Simulation summary

Crystal	Space group	Theory	L*	CIELAB red-green coordinate a*	b* value	C* value in CIELAB color space
Ca2Pt2Ag	Immm	DFT-r2SCAN	73	1	4	4
La3RhIn3Ge2	P-62m	DFT-r2SCAN	76	4	-1	4